| formula | space group | system | theory | remark | result |
|---|---|---|---|---|---|
| WMo2Si6 | C222, orthorhombic | -2.4% strain applied along the [001] axis | r2SCAN meta-GGA | - | strain-induced change in total energy 9.754 meV atom⁻¹; uniaxial stress σ (positive in tension) -9.901 GPa |
| Ge-IV | - | biaxially strained by -1.5% in the (110) plane | PET-OMat-S (machine-learned potential) | - | strain-induced change in total energy 3.396 meV atom⁻¹; mean in-plane stress σ∥ (positive = tensile) -1.795 GPa |
| W2Mo2S3Te5 | Pm, monoclinic | - | PBE+D3(BJ) | - | E_f -0.45 eV per atom |
| Sn3SiGe4 | P-43m | -2.4% biaxial strain in the (001) plane | GFN1-xTB (tight binding) | - | strain-induced change in total energy 8.000 meV atom⁻¹; mean in-plane stress σ∥ (positive = tensile) -2.023 GPa |
| MnCl2 | C2/m, monoclinic | - | DFT-LDA | - | calculated VBM–CBM gap 1.64 eV |
| Be2Zn2SeSTe2 | P3m1, trigonal | - | PET-OMat-S (machine-learned potential) | - | K0 55 GPa |
| LaScNb2O8 | I-4 | - | MACE-MPA-0 (machine-learned potential) | - | lowest zone-centre optic mode frequency (negative when imaginary) 89.05 1/cm |
| Nd2FeCo17Si8 | Fmmm, orthorhombic | - | DFT (PBE) | - | average volume per atom 12.2 Å³ per atom |
| NbWS4 | - | free-standing 2D crystal, uniaxial ΔL/L0 = +1% along the in-plane direction orthogonal to a shortest lattice vector | DFT (PBEsol) | - | average DOS within approximately ±0.2 eV of the Fermi level 0.449 states/eV per atom; strain-induced change in total energy 0.936 meV atom⁻¹; uniaxial stress as force per unit width (positive for tension) 1.147 N/m |
| TiReS3Se | P3m1, trigonal | biaxially strained by -1% in the (0001) plane | PBE+D3(BJ) | - | net magnetic moment μ 0.05 μB/atom |
| Li2FeO3 | Cmc21 | - | DFT (PBEsol) | - | largest atomic spin magnetic moment 2.650 μ_B |
| inverse Heusler Mn2NiSi | - | - | DFT (PBE) | not the ground state | average DOS within approximately ±0.2 eV of the Fermi level 0.856 states/eV per atom; mean Fermi velocity ⟨vF⟩ 1.348 10⁵ m/s; spin polarisation in the vicinity of the Fermi level 48.29 %; largest atomic spin magnetic moment 2.757 μ_B |